Calculated properties

RPBE at r²SCAN's lattice gives a P-on-Si substitution (PSi) in 3C-carborundum (3C polytype, charge +1, Td symmetry, atom: the defect's P, with 4 C as neighbours) a single-atom (Einstein) wavenumber (stiffest axis, with all other atoms held) of 510 cm-1. harmonic transition-state theory on optB88-vdW//rev-vdW-DF2 predicts that the CCN* ⟶ CN* + C* dissociation on the Si-terminated (111) facet of TiSi2 (C54 phase) (remark: the same calculation in rev-vdW-DF2 missed its lab check on barriers; the surface itself rearranges) has a log10 of the forward rate constant in s⁻¹ (200 °C) of 4.2, a log10 of the forward rate constant in s⁻¹ (300 °C) of 5.9, a log10 of the forward rate constant in s⁻¹ (400 °C) of 7.0 and a log10 of the backward rate constant in s⁻¹ (300 °C, per site at unit coverages) of 9.5.